First-principles data

We ran DD-PBE0 on HSE06 geometries on the magnesium–silicon complex (MgAl–SiAl) in α-Al$_{2}$O$_{3}$ (charge +1, spin 1/2, about C1 symmetry, nucleus: Al with 6 O at 1.83 to 1.98 Å, 1.87 Å from the atom with the most spin) and found that its quadrupole coupling eQVzz/h of ²⁷Al is -2.41 MHz and its net spin on the atom (in its Voronoi cell) is -0.009 electrons.
We ran PBEsol on HSE06 geometries on aluminum-site lithium (LiAl) in AlN (charge 0, spin 1, about Cs symmetry, nucleus: Al with 4 N at 1.87 to 1.91 Å, 1.89 Å from the atom with the most spin, mean of 2 alike) and found that its quadrupole coupling eQVzz/h of ²⁷Al is 4.84 MHz and its net spin on the atom (in its Voronoi cell) is 0.000 electrons.